First-principles data

## Sn3In4MgBa2 [P-4m2]
DFT-r2SCAN results
unscreened free-carrier plasma energy ħω_p: 4.04 eV
minimum unscreened plasma energy over polarizations: 1.23 eV
lowest plasmon frequency: 10.75 eV
quasi-static Q_LSPR (−ε1/ε2) at 633 nm: 0.12
solar absorptivity of the opaque material: 38 %
visible transmittance T_vis at a film thickness of 10 nm: 20 %